We ran HSE06+D3(BJ) on Sn4SSe6Te (P3m1) and found that its atomic volume is 25 Å^3/atom. When Al6Ga2N4Sb3As (Cm) (uniaxial strain ε = +4.5% along [010]) is calculated with PET-OMAD-S (machine-learned potential), the strain energy E_s is 13.50 meV/atom and the uniaxial stress σ (positive in tension) is 4.747 GPa. We ran hybrid DFT (HSE06) on TlSbP2S6 (P21) and found that its atomic volume is 26 Å^3/atom. We ran r2SCAN+D3(BJ) on TaSeS (Pm) and found that its ΔE_f is -1.1 eV per atom.